Calculated properties

r2SCAN+rVV10 gives Ag/WC(0001) (W-terminated, clean), single adatom a closest W separation at the diffusion saddle point (lowest-barrier hop) of 2.70 Å, a height above the topmost atom of the clean surface at the saddle point of the lowest-barrier hop of 2.24 Å, a net Bader charge at the saddle point of the lowest-energy hopping path of -0.15 e and an abs(m_s) of the adatom from Hirshfeld partitioning, saddle point of the lowest-barrier hop of 0.00 Bohr magnetons.